Computed values

L12 PtCu3 / LDA (VWN) (remark: doubtful) / mean Fermi velocity: 5.863 10⁵ m/s
ordered Ta0.5Nb0.5P [Pmm2], +5.4% shear deformation between [001] and [010] / rev-vdW-DF2 (remark: doubtful) / mean Fermi velocity: 3.003 10⁵ m/s
CsCl-type MgPd [Pm-3m] / PBE (remark: doubtful) / mean Fermi velocity: 6.233 10⁵ m/s
simple cubic Sb, under 8 GPa / r²SCAN+D3(BJ) / mean Fermi velocity: 17.31 10⁵ m/s
L12 Au3Cu, under uniaxial strain of -1% in the [001] direction / LDA / mean Fermi velocity: 8.238 10⁵ m/s / energy relative to the unstrained cell: 0.323 meV/atom / uniaxial stress, positive in tension: -0.681 GPa
ZrN [P63/mmc], -1% uniaxial strain along [1-100] / PBEsol (remark: doubtful) / mean Fermi velocity: 4.648 10⁵ m/s
AgInSn [Amm2] / r²SCAN / mean Fermi velocity: 11.58 10⁵ m/s
EuO [Fm-3m], -0.5% uniaxial strain along [111] / PBE / mean Fermi velocity: 1.365 10⁵ m/s / largest spin moment on one atom: 6.571 μB / energy relative to the unstrained cell: 0.253 meV/atom / uniaxial stress, positive in tension: -0.728 GPa [expt.: unstrained EuO (rock salt, Fm-3m): ordered moment 6.9 μB (for Eu)]
SnCdSe2 [P4/mmm], +2.4% axial strain along [001] at fixed cross-section / MS2 (remark: doubtful) / mean Fermi velocity: 6.728 10⁵ m/s
RuCoAl2 [Fm-3m] / r²SCAN / mean Fermi velocity: 6.168 10⁵ m/s / shear modulus (Hill average): 129.5 GPa / Young's modulus (Hill average): 321.9 GPa / elastic constant C11: 367.1 GPa / elastic constant C12: 128.8 GPa / elastic constant C44: 136.9 GPa
CoTi [Pm-3m], in the CoFe lattice / r²SCAN+rVV10 / mean Fermi velocity: 4.680 10⁵ m/s
SrPb3 [Pm-3m], ε_biax = +1% in the (111) plane / r²SCAN (remark: doubtful) / mean Fermi velocity: 5.416 10⁵ m/s
hexagonal close-packed Ni / PBEsol (remark: doubtful) / mean Fermi velocity: 2.020 10⁵ m/s
nickeline (NiAs) [P63/mmc], +0.75% uniaxial strain along [11-20] / PBE (remark: doubtful) / mean Fermi velocity: 5.270 10⁵ m/s
TiMoN2 [P-3m1] / WC (remark: doubtful) / mean Fermi velocity: 3.506 10⁵ m/s
LuIn3 [Pm-3m], ε_biax = -3.6% in the (001) plane / PBE+D3 (remark: doubtful) / mean Fermi velocity: 6.848 10⁵ m/s
ZrBr [R-3m], ε_biax = +2.4% in the (0001) plane / PBE+D3(BJ) / mean Fermi velocity: 1.608 10⁵ m/s / energy relative to the unstrained cell: 11.56 meV/atom / mean in-plane stress, positive in tension: 3.118 GPa
TiS2 [P-3m1], ε_biax = +1.5% in the (0001) plane / LDA / mean Fermi velocity: 3.203 10⁵ m/s / energy relative to the unstrained cell: 4.372 meV/atom / mean in-plane stress, positive in tension: 2.650 GPa
α-LiBi / optB88-vdW / mean Fermi velocity: 13.04 10⁵ m/s
dhcp Pd, ε_biax = +3% in the (0001) plane / revPBE+SOC (remark: doubtful) / mean Fermi velocity: 2.037 10⁵ m/s
AuAlO2 [P4/mmm] / PBE+D3(BJ) / mean Fermi velocity: 2.158 10⁵ m/s
B2 CoAl / PBEsol (remark: doubtful) / mean Fermi velocity: 2.944 10⁵ m/s
body-centered cubic Al / PBE (remark: doubtful) / mean Fermi velocity: 16.16 10⁵ m/s
WC [P6_3mc], in the WN lattice / PBE / mean Fermi velocity: 3.734 10⁵ m/s / elastic constant C11: 450.3 GPa / elastic constant C12: 228.9 GPa / elastic constant C13: 235.5 GPa / elastic constant C33: 637.3 GPa / elastic constant C44: -8.62 GPa
ThSi [P63/mmc], -3% uniaxial strain along [0001] / LDA / mean Fermi velocity: 2.429 10⁵ m/s / uniaxial stress, positive in tension: -6.075 GPa
CdHgTe2 [P-6m2], at 2 GPa / LDA / mean Fermi velocity: 4.347 10⁵ m/s
Ag [Fm-3m] / PBEsol / mean Fermi velocity: 14.17 10⁵ m/s / Drude plasma energy (mean over directions): 9.208 eV / resistivity times mean free path, ρλ (mean over directions): 8.333 10⁻¹⁶ Ω m² [expt.: plasma energy 9.2 eV (optical constants)]
Ti2Ag [I4/mmm], in the Zr2Ag lattice / r²SCAN / mean Fermi velocity: 3.287 10⁵ m/s
Ti2MnIr [P4/mmm] / PBE / mean Fermi velocity: 3.864 10⁵ m/s
InGaAsBi [P3m1], in the InGaAsSb lattice / r²SCAN / mean Fermi velocity: 3.633 10⁵ m/s
SnPb3 [Fm-3m], in the ZnPb3 lattice / PBEsol (remark: doubtful) / mean Fermi velocity: 10.63 10⁵ m/s
hcp Ir [P63/mmc], -2% biaxial strain in the (0001) plane / r²SCAN (remark: doubtful) / mean Fermi velocity: 5.848 10⁵ m/s